Computed values

r²SCAN+rVV10 gives antipolar orthorhombic (Pbca) HfO2 with Ce on 6.25% of the cation sites (clamped to the polar phase's (111) plane at 0% biaxial strain, in its own lowest orientation, one quasi-random Hf30Ce2O64 cell) a volume per cation site of 33.45 Å³ and a mean in-plane stress (positive if tensile) of 0.7 GPa.
r²SCAN+rVV10//rev-vdW-DF2 predicts that the reaction Ni(CH3N(CH2)CH2CH2N(CH3)CH3)* → Ni* + CH3N(CH2)CH2CH2N(CH3)CH3* on Al/Ni-terminated NiAl(110) (remark: the same calculation in rev-vdW-DF2 missed its lab check; the saddle has no imaginary mode on a rigid slab; DFT didn't follow the whole path) has an activation barrier from the adsorbed reactant of 0.94 eV.